Compound & Space group & Theory & Remark & Result & expt. \\
\hline
Na₂Ca(CO₃)₂ & #148 & r2SCAN, of the electrons alone, at long wavelengths & - & refractive index 1.555; birefringence 0.141 & Na2Ca(CO3)2 (zemkorite): refractive index 1.535 (at 589 nm, in the basal plane, natural, K-bearing) \\
GeCl2 & P-3 & r2SCAN, of the electrons alone, at long wavelengths & - & birefringence 0.377; refractive index 2.040 & - \\
Cs₂K₄HgS₃ & #160 & r2SCAN+rVV10 & - & energy of formation -1.1 eV/atom & - \\
Ca₂TiO₄ & #138 & r2SCAN & without LO-TO splitting & top optical phonon 832 cm-1 & - \\